First-principles data

- SnSc$_{6}$Sb$_{5}$ (C2/m, monoclinic): r²SCAN+rVV10 maximum ρλ over the transport axes 37.6 ×10⁻¹⁶ Ω m²